First-principles data

According to HSE06 hybrid DFT, a Fe interstitial defect in α-quartz SiO2 (P3_221) (charge +2, spin 2, about C1 symmetry, nucleus: Si with 4 O at 1.58 to 1.67 Å, 2.85 Å from the atom with the most spin, mean of 2 alike) has a net spin on the atom (in its Voronoi cell) of 0.001 electrons.

According to optB88-vdW//rev-vdW-DF2, the reaction CH3OH* → CH2OH* + H* on N/Ti-terminated TiN(100) (remark: the same calculation in rev-vdW-DF2 missed its lab check) has an activation barrier from the adsorbed reactant of 1.59 eV and an energy of the transition state relative to the gas-phase reactant of 0.80 eV.

At the HSE06 (relaxed in HSE06) + transition-state theory with r2SCAN prefactors level, an O vacancy in amorphous InGaZnO4 of low density (5.53 g/cm³) (mean over sites) (remark: a learned potential made the glass; not checked against measurements) shows a log10 of the lowest-barrier hop's rate per second (charge +2, the vacancy moves, at 100 °C) of 3.7, a log10 of the lowest-barrier hop's rate per second (charge +2, the vacancy moves, at 250 °C) of 6.3 and a log10 of the lowest-barrier hop's rate per second (charge +2, the vacancy moves, at 400 °C) of 7.8.

At the rev-vdW-DF2 level, the SiH3Br adsorbate on Mo(110) (remark: some starts fell apart, so it may be short-lived) shows a zero-point energy change on adsorption of -0.07 eV, a net Bader charge on the adsorbate of -0.71 e, a work function change on adsorption (one adsorbate per 1.12 nm²) of 0.14 eV and a highest harmonic wavenumber of the adsorbate of 1558 cm-1.

At the PBE0-D3(BJ)//ωB97X-D3(BJ) level, gaseous COBr2 (name: carbonyl bromide) (remark: not checked against measurements) shows an adiabatic ionization energy (the cation is in loosely held pieces) of 10.63 eV, a vertical electron affinity of 0.25 eV, an adiabatic electron affinity of 1.85 eV and an anion vertical detachment energy of 3.79 eV.

According to ωB97X-D3(BJ), gas-phase abstraction from IrF6 by SiCl3 to form IrF5 and SiCl3F has a Si-F distance (new bond in the second product) of 1.58 Å, a Si-F Mayer bond order (new bond in the second product) of 1.18 and a Hirshfeld charge on the Si in the second product of 0.42 e.

At the HSE06 on r2SCAN+rVV10 geometries level, Ba-doped rutile TiO2 with 1 Ba replacing Ti and 1 O vacancy per 16 formula units (relaxed to zero stress, lowest-energy configuration sampled, SG P1) (remark: not checked against measurements; the rutile cell is partly reconstructed; the rutile cell can't hold a distortion that may lower it) shows a calculated band gap of 3.76 eV.

According to r2SCAN with HSE06 band edges, a Mo-on-In substitution in InAl7N8 (Cm) (atomically ordered alloy) (remark: less sure for a partly filled d or f shell; the host's gap may be too narrow) has a transition level above valence band (+2/+1) of 1.81 eV, a transition level below conduction band (+2/+1) of 2.72 eV, a transition level above valence band (+1/0) of 3.77 eV, a transition level below conduction band (+1/0) of 0.76 eV, a transition level above valence band (0/-1) of 4.34 eV and a transition level below conduction band (0/-1) of 0.19 eV.